Task: estimate the LAK on r2SCAN geometries result for a Zn atom (bonded to 4 O; 3.51 Å from the defect) at interstitial H (charge -1; as H on metal; nearest metals Zn at 1.6 Å, Zn at 2.6 Å, Ga at 2.7 Å, Zn at 3.1 Å and In at 3.1 Å) in InGaZnO₄ in a low-density amorphous state at 5.24 g/cm³ (remark: such values missed their lab check; a learned potential made the glass; usually not the lowest form at this charge).
Answer: electric quadrupole interaction constant C_Q(⁶⁷Zn) 25.9 MHz